Calculated properties

Q: What does PBEsol give for CuAl2 (I4/mmm) (remark: without LO-TO splitting)?
A: The top optical phonon is 277 cm-1.

Task: estimate the MACE-MPA-0 (machine-learned potential) result for Fe2RhPtB4 (#6) (remark: without LO-TO splitting).
Answer: top optical phonon 612 cm-1

Q: What does SevenNet-0 (machine-learned potential) give for Li2FeNiO4 (I-4m2) (remark: without LO-TO splitting)?
A: The top optical phonon is 405 cm-1.

Q: What does GFN1-xTB (tight binding) give for Co3RuSi8 (#47) (remark: without LO-TO splitting)?
A: The top optical phonon is 406 cm-1.

Task: estimate the PET-MAD-S 1.6 (machine-learned potential) result for CuBiCl4 (R-3m) (remark: without LO-TO splitting).
Answer: top optical phonon 273 cm-1

Task: estimate the PET-OMat-S (machine-learned potential) result for TaNbN2 (#44) (remark: without LO-TO splitting).
Answer: top optical phonon 572 cm-1

Q: What does PBEsol give for ScZnAlO4 (R3m) (remark: without LO-TO splitting)?
A: The top optical phonon is 777 cm-1.

Q: What does PBE give for cristobalite-like BPO4 (under uniaxial strain of -1% in the [110] direction) (remark: without LO-TO splitting)?
A: The top optical phonon is 1088 cm-1.